Formula	Symmetry	System	Theory	Result
CaC2O4	Pmna	(100) surface, ending in 2 O over C, from the bulk band edges	hybrid DFT (HSE06)	electron affinity 3.4 eV
NaNpO5C(110) surface	Pmn2_1, no. 31	outermost layer Na, subsurface O	DFT (r2SCAN)	outer atoms move out from slab middle (Na) -2.46 Å